Simulation summary

Au₂GePSb in #38; DFT (PBE); average DOS within approximately ±0.2 eV of the Fermi level 0.388 states/eV per atom
GaBO2Se in Ima2; HSE06@PBE; computed direct gap E_g,dir 2.604 eV